Computed values

Compound, Symmetry, observed, Theory, Result
S3 Sb1 Sc1, #62, -, r2SCAN, formation enthalpy -1.2 eV atom⁻¹
O5 V2, #62, "O5 V2 (Pmmn): cohesive energy = 5.56 eV per atom; O5 V2 (rhombic, Pmmn): density = 3.357 g/cm³ (291 K)", r2SCAN+rVV10, volumetric mass density 4.25 g/cm3; cohesive energy (E_coh) 5.92 eV atom⁻¹
antifluorite Rb2O, -, formation enthalpy = -82.9 kcal/mol (298 K), r2SCAN+rVV10, formation enthalpy -1.1 eV atom⁻¹
Ga1 Pa1 Ru2, #225, -, "r2SCAN, from the Fermi surface", mean plasma frequency 2.03 eV
F8 Hg3 O2 Sb2, #2, -, r2SCAN+rVV10, volumetric mass density 7.08 g/cm3; decomposition energy ΔE_d (compound minus competing phases) -5 meV/atom; cohesive energy (E_coh) 3.29 eV atom⁻¹
Hf1 Li8 O6, #148, -, HSE06, magnetization M 0.0 μ_B/atom
Pt7 Sb1, #225, -, r2SCAN, calculated energy gap 0.0 eV
Sb1 Te1 Th1, #71, -, PBE, formation enthalpy -1.0 eV atom⁻¹